Formula  Symmetry  Case  Method  Remark  Highest zone-center phonon [cm⁻¹]
Lu2PbI2  R-3m  -1.5% biaxial strain in the (0001) plane  rVV10  without LO-TO splitting  137
tetragonal NbSn2  I4/mcm  -  PET-MAD-S 1.6 (machine-learned potential)  without LO-TO splitting  243
tetragonal Hf2CrAuC  P4/mmm  under 4 GPa  PBEsol  without LO-TO splitting  814
rhombohedral NiCuAl2  R3m  -  PET-OMat-S (machine-learned potential)  without LO-TO splitting  339